Calculated properties

Calculations on Cd-doped GaSe (10^17.23 cm⁻³) grown at 700 °C with an anion share of 1 with HSE06 defect energies in mass-action equilibrium yield a log10 of the hole concentration in cm⁻³ of 15.93 and a base-10 logarithm of the compensating charge per cubic centimeter of 14.22.
With HSE (33% exact exchange) defect energies in mass action, we obtain for Be-doped GaAs (10^18.45 cm⁻³) grown at 660 °C with an anion share of 0.52 a log10 of the hole concentration in cm⁻³ of 18.45, a base-10 logarithm of the compensating charge per cubic centimeter of 12.1 and a chemical-potential supersaturation of -0.490 eV.